Computed values

- α-alumina (space group R-3c), carbon–vacancy complex (C_Al–V_O), charge 0, spin 1/2, about C1 symmetry, nucleus: Al with 6 O at 1.82 to 2.01 Å, 2.9 Å from the atom with the most spin: HSE06 (remark: this charge is never the stable one) quadrupole coupling eQVzz/h of ²⁷Al 3.10 MHz, field-gradient asymmetry η 0.43, net spin on the atom (in its Voronoi cell) 0.006 electrons, net s spin on the atom (in its PAW sphere) 0.002 electrons, net p spin on the atom (in its PAW sphere) 0.003 electrons, net d spin on the atom (in its PAW sphere) 0.001 electrons